DFT results

Ag2CdSnSe3S (Pm, No. 6) by HISS (remark: doubtful: this method may have relaxed the cell to another structure than the given one) => ΔH_mix relative to Ag2CdSnS4 (Pm) and Ag2CdSnSe4 (Pm) 24.01 meV per atom